Computed values

According to RPBE on rescaled r2SCAN geometries, a self-supporting film (orientation (110), thickness 0.63 nm) of rhodium aluminide (RhAl) (space group Pm3̄m, no. 221) (3 atomic layers, with 8 Cl atoms/nm² adsorbed in an ordered layer on the top face) (remark: not checked against measurements; the adsorbed atoms are so close that they probably repel and overlap) has an adsorption energy per Cl atom (against ½ Cl2, negative if bound, without zero-point energy) of -1.39 eV.

At the r2SCAN+SOC level, Al₂Mg (space group I4₁/amd, no. 141) (remark: not checked against measurements) shows a Fermi surface area summed over both spins of 40.2 Å⁻², a mean Fermi velocity of 12.3 ×10⁵ m/s and a density of states at the Fermi level of 0.385 states/(eV atom).

According to scalar-relativistic MP2, an isolated pair of neutral Tc and Os atoms (lowest electronic state found, head-on collision, by centre-of-mass energy) (remark: not checked against measurements; lacks spin-orbit coupling, which matters here) has a distance of closest approach (at 30 eV) of 1.367 Å.

At the r2SCAN with half a core hole level, an O atom (neighbours Zn at 1.96 Å (which has 4 O), Zn at 1.99 Å (4 O), In at 2.15 Å (6 O), In at 2.16 Å (6 O)) in amorphous oxide with a metal composition of In:Ga:Zn = 2:1:1 (defect-free, quenched sample 4, rearranged to a lower form, 1 eV broadening, energy scale calibrated to ZnO's measured peak) (remark: such values missed their lab check; a learned potential made the glass) shows a peak energy of the O K-edge absorption (5th of 5 peaks) of 545.9 eV.

At the r2SCAN-D4//ωB97X-D3(BJ) level, the gas-phase dissociative electron attachment e⁻ + SbH2(vinyl) → SbH(vinyl)⁻ + H (remark: not checked against measurements) shows a thermochemical threshold energy at 0 K of 1.33 eV.

At the BEEF-vdW on rescaled rev-vdW-DF2 geometries level, Si-terminated IrSi(011) with one Ir atom 0.6 Å below the surface replaced by Ru (axes b < a < c) (remark: the same calculation in rev-vdW-DF2 missed its lab check on pure metals) shows a substitution energy (Ru taken from solid Ru, Ir returned to solid Ir) of 0.52 eV and a segregation energy (from the like site 3.5 Å deep, negative if this site is favored) of 0.21 eV.

According to r2SCAN ΔSCF on HSE06 geometries, a Si atom (bonded to 4 O at 1.57 to 1.66 Å; bonded to the added O; 3.2 Å into the amorphous SiO2 from the interface) at a Si dangling bond (backed by three O) with added O (charge -1; 3.0 Å into the amorphous SiO2 from the interface) in a stack of SiO₂/Si(001) interface (remark: atoms' shifts narrowly missed their lab check; one small model of the interface; a bond of the stack has broken; the frozen core made Si's shifts 12% too large in test molecules) has a core-level Si 2p binding-energy shift (relative to the same atom without the defect) of -0.81 eV.

At the PBEsol (partly with r2SCAN force constants) + T-matrix and Boltzmann transport level, interstitial Zn in C (space group Fd-3m) (charge -1, 1 unpaired electron, no free-carrier scattering) (remark: the same calculation in r2SCAN missed its lab check on dopants that give free carriers; leaves out scattering by the defect's spin or reorientation; from a small supercell, whose images affect the defect strongly) shows a lattice thermal conductivity at 300 K (1e17 defects/cm³) of 2290 W/(m K), a lattice thermal conductivity at 300 K (1e18 defects/cm³) of 2090 W/(m K), a lattice thermal conductivity at 300 K (1e19 defects/cm³) of 1340 W/(m K) and a lattice thermal conductivity at 300 K (1e20 defects/cm³) of 453 W/(m K).

According to HSE06 ΔSCF, a Si atom (bonded to 3 O at 1.63 to 1.71 Å and 1 Ti at 2.67 Å; bonded to the added Ti; 1.3 Å into the amorphous SiO2 from the interface) at Ti on Hf's site (charge -3; spin moment 1 μB; at the interface) in a stack of a-HfO₂/a-SiO₂ stack (remark: atoms' shifts narrowly missed their lab check; one small model of the interface; the mean of any spin-split line; includes a wider rearrangement of the stack; atoms move off their sites; the frozen core made Si's shifts 12% too large in test molecules) has a core-level Si 2p binding-energy shift (relative to the same atom without the defect) of -1.80 eV.

According to r2SCAN+rVV10, a slab model of the orthorhombic Pca21 HfO₂ (011) surface (free-standing, 8 cation layers) (polar axis c, at -3% biaxial strain, with 1 × (OH⁻ added on the positive face and H⁺ added on the negative face) per 35 Å² cell) (remark: not checked against measurements; it may have no barrier to the lower form; only metastable) has a surface stress along the cell's 5.07 Å edge (positive if tensile) of 0.04 N/m, a surface stress perpendicular to the cell's 5.07 Å edge (positive if tensile) of 4.83 N/m and a magnitude of the shear surface stress along the cell's 5.07 Å edge of 0.09 N/m.

At the rev-vdW-DF2//r2SCAN+rVV10 level, the reaction Hf(NMe2)4 → Hf(NMe2)3* + NMe2* (Hf(NMe2)4 = tetrakis(dimethylamido)hafnium) at a full inhibitor layer of C6H6 (bound by C6H6 → C6H6*; 2.5 per nm²) on clean Ru(0001) (1.57 nm² cell) (remark: not checked against measurements; from a constrained structure, not a true saddle; includes a rearrangement of the surface; the inhibitors move aside, over an unknown barrier) shows a transition-state energy (relative to the separated reactants) of 1.13 eV, an activation barrier (from the adsorbed state) of 1.82 eV and a shift of the transition-state energy by the inhibitor (inhibited less uninhibited surface, each at its best site) of 3.69 eV.

According to transition-state theory with Eckart tunneling on PW6B95-D3(BJ)//ωB97X-D3(BJ), the gas-phase reaction WF6 + Si(OH)(NH2)3 → W(OSi(NH2)3)F5 + HF (second reactant: a molecular model of a silanol on nitride; surface modeled: silicon nitride) (remark: not checked against measurements) has a log10 of the rate constant in cm³ molecule⁻¹ s⁻¹ (100 °C, high-pressure limit) of -20.9, a log10 of the rate constant in cm³ molecule⁻¹ s⁻¹ (200 °C, high-pressure limit) of -19.7, a log10 of the rate constant in cm³ molecule⁻¹ s⁻¹ (300 °C, high-pressure limit) of -18.9 and a log10 of the rate constant in cm³ molecule⁻¹ s⁻¹ (400 °C, high-pressure limit) of -18.4.

At the r2SCAN+rVV10 level, one CH4 molecule in amorphous Si₄₂C₁₀O₆₄ cell representing H-free SiOC with 9 at.% C (at one cell's lowest site, centred 3.34 Å from the nearest atom of the undisturbed glass, closest contact H to O 2.77 Å, at rest) (remark: the glass is a bond-switching model) shows a Bader charge of the molecule of 0.01 e, a longest bond length in the molecule of 1.093 Å, a largest displacement of an atom of the glass of 0.02 Å and a strain energy of the glass of 0.00 eV.

At the r2SCAN+rVV10 level, perovskite-structured BaTiO₃ with 1 vacancy on the Ti sublattice and 2 on the O sublattice per 8 f.u. (lowest arrangement found, stress-free, space group Cm) (remark: not checked against measurements) shows an effective coordination number of Ti of 4.9, a largest displacement of Ti from its ideal site of 0.24 Å and a largest displacement of O from its ideal site of 0.29 Å.

At the rev-vdW-DF2 level, the band of the bend of CH bonded to two C (the 6th highest in wavenumber of 6 such; one mode per cell) at the reacting site after the step O-H* + SiPh(OMe)3 → O-SiPh(OMe)2* + MeOH on a-SiO₂ with 4.1 surface OH sites per nm² (1.5 nm² cell) (remark: such values missed their lab check in r2SCAN+rVV10; one small patch, and a learned potential made the glass; the product may have lower forms) shows a harmonic wavenumber of 843 cm-1.

According to RPBE//rev-vdW-DF2, the bond-breaking step that turns adsorbed SiHI₂ into adsorbed SiI₂ plus hydrogen adatom on Co/Si-terminated CoSi₂(110) (remark: not checked against measurements; an adsorbate has partly split) has a reaction energy (each species adsorbed separately) of -0.06 eV.

According to HISS + one-dimensional multiphonon theory with HSE06 coupling, Ga incorporated on the Hf sublattice in hafnium zirconate (HfZrO₄) (space group Pc, no. 7) (net spin 2 μB at charge +1 and 1 μB at charge 0, in a metastable form at charge +1) (remark: the same atoms are lower as another defect; the host also self-traps holes; near or past the s-wave limit, so it only shows fast capture; such values missed their lab check badly, and real capture can be far faster) has a direct multiphonon capture cross-section at 300 K (hole capture at charge 0) of 2e-14 cm².

At the scalar-relativistic LDA level, a free pair of neutral germanium and lead atoms (lowest electronic state found, classical scattering by the repulsive part of the potential, by centre-of-mass energy) (remark: not checked against measurements) shows a momentum-transfer cross section (at 100 eV) of 4.82 Å², a momentum-transfer cross section (at 300 eV) of 3.18 Å², a momentum-transfer cross section (at 1000 eV) of 1.83 Å² and a momentum-transfer cross section (at 3000 eV) of 1.01 Å².

According to HSE06, As on O's site in ZrO2 (space group Pca21) (on the 4a site with 3 Zr + 1 O neighbours at a mean 2.23 Å, with the pure elements as reservoirs) (remark: not checked against measurements) has a formation energy with Fermi level in mid gap of 8.43 eV, a most stable charge with Fermi level in mid gap of 1 e, a formation energy with Fermi level at valence band top (charge +3) of 0.32 eV, a formation energy with Fermi level at valence band top (charge +1) of 5.67 eV and a formation energy with Fermi level at valence band top (charge -1) of 12.23 eV.

According to ωB97X-D3(BJ), gaseous AlH(OMe)2 (name: hydridodimethoxoaluminium) has a zero-point energy of 2.498 eV.

At the ωB97M-V/C-PCM//B3LYP-D4 with no outer waters level, the aqueous equilibrium [Co(H2O)6]²⁺ + C2H6O2 ⇌ [Co(C2H6O2)(H2O)4]²⁺ + 2 H2O (ligand, in any protonation state: ethylene glycol) (remark: the same calculation in ωB97M-V/SMD missed its lab check) shows a log10 of the binding constant at 25 °C of 0.4.

According to HSE06 (partly with r2SCAN force constants) + T-matrix and Boltzmann transport, B incorporated on the In sublattice in bixbyite diindium trioxide (C2-symmetric In site, neutral, B relaxed off the site, like an interstitial beside a vacancy, 1e20 defects/cm³, 300 K, relaxation-time approximation) (remark: the same calculation in r2SCAN missed its lab check) has a phonon frequency (below which 50% of the heat is carried) of 1.2 THz and a phonon mean free path (below which 50% of the heat is carried) of 160 nm.

At the scalar-relativistic r2SCAN level, a free pair of neutral copper and cadmium atoms (lowest electronic state found, spin-unrestricted) shows a net number of unpaired spins (0.3 Å apart) of 1, a net number of unpaired spins (0.35 Å apart) of 1, a net number of unpaired spins (0.4 Å apart) of 1, a net number of unpaired spins (0.45 Å apart) of 1, a net number of unpaired spins (0.5 Å apart) of 3 and a net number of unpaired spins (0.6 Å apart) of 1.

According to r²SCAN, a vacancy of Si next to interstitial Li in diamond cubic Si (space group Fd-3m) (net spin 3 μB at charge 0 and 2 μB at charge -1) (remark: the spin is unsure; this method missed its lab check) has a transition level above valence band (0/-1) of 0.50 eV and a transition level below conduction band (0/-1) of 0.28 eV.

According to r2SCAN+rVV10, Hf₀.₅Zr₀.₅O₂ in the polar orthorhombic Pca2_1 structure with Gd replacing 6.25% and Ti replacing 3.12% of the cations, charge-balanced by vacancies on 1.56% of the O sites (stress-free, one quasi-random Zr15Hf14Gd2TiO63 cell) has an effective coordination number of Ti of 5.6, a mean bond length of Ti of 1.987 Å, an effective coordination number of O of 3.4 and a mean bond length of O of 2.136 Å.

At the RPBE level, the coincidence interface of RuAl(110) with Ta-terminated WC-type TaN(0001) (matched at 6:10 surface cells, rotated by 24.7°, TaN strained by 1.6% and -0.5%) (remark: the same calculation in r2SCAN missed its lab check; an idealized interface) shows a work of adhesion of 4.38 J/m².

According to rev-vdW-DF2, CH₃Br(ads) on β-Mo₂N(001) (Mo/N-term.) has a zero-point energy change on adsorption of 0.01 eV, a net Bader charge on the adsorbate of -0.07 e, a work function change on adsorption (one adsorbate per 1.08 nm²) of -0.51 eV and a highest harmonic wavenumber of the adsorbate of 3099 cm-1.

According to LAK on r2SCAN geometries, an O atom (bonded to 1 In and 3 Zn at 1.92 to 2.33 Å) in In-Zn-O in the amorphous phase (In:Zn at. ratio 1:3) (defect-free, quenched sample 3) (remark: such values missed their lab check; a learned potential made the glass) has a quadrupole coupling C_Q of ¹⁷O of 1.89 MHz.

According to PBE0-D3(BJ)//ωB97X-D3(BJ), the gas-phase DI process e⁻ + Ru(CO)₄(OH₂) → 2e⁻ + Ru(CO)₃(OH₂)⁺ + CO (remark: not checked against measurements) has a thermochemical threshold energy at 0 K of 8.04 eV.

At the harmonic transition-state theory on rev-vdW-DF2 level, surface decomposition of SiH₂Br₂* to SiHBr₂* + H* on the Si termination of TaSi₂(101̄2) (remark: this method missed its lab check on barriers; it probably has a faster way to split) shows a log10 of the forward rate constant in s⁻¹ (200 °C) of 13.0, a log10 of the forward rate constant in s⁻¹ (300 °C) of 13.1, a log10 of the forward rate constant in s⁻¹ (400 °C) of 13.1, a log10 of the backward rate constant in s⁻¹ (300 °C, per site at unit coverages) of 9.9 and a log10 of the reaction probability per collision from the gas (300 °C) of 0.0.

According to ωB97M-V without VV10//ωB97X-D3(BJ), gaseous GeMe3(OSiH3) (name: trimethyl(siloxy)germane) has a dipole moment of 2.15 D.

According to RPBE on rescaled r2SCAN geometries, a self-supporting film (orientation (101), thickness 2.96 nm) of moly disilicide (MoSi₂) (space group I4/mmm, no. 139) (30 atomic layers, both faces Si-terminated and cut 0.99 Å above the next Mo layer, 300 K, current along [1-1-1]) (remark: not checked against measurements) has a ballistic conductance per width (Fermi level shifted by -0.2 eV) of 8.05 G₀/nm, a ballistic conductance per width (Fermi level shifted by -0.1 eV) of 7.95 G₀/nm, a ballistic conductance per width (Fermi level shifted by +0.1 eV) of 7.76 G₀/nm and a ballistic conductance per width (Fermi level shifted by +0.2 eV) of 6.62 G₀/nm.